Computed values

HISS gives trigonal Zn2Cu2MgSr [No. 164] a minimum optical phonon frequency ω_min at the Γ point (imaginary modes negative) of 82.06 1/cm.
HSE06 gives tetragonal Sn8Cu2AuNi [No. 139] a ΔHf of -0.02 eV atom⁻¹.
HSE06 predicts that trigonal V4W3Ta2 [No. 164] has a calculated electronic band gap of 0.00 eV.
HSE06 gives cubic PbSn7Rh4 [No. 215] a calculated electronic band gap of 0.00 eV.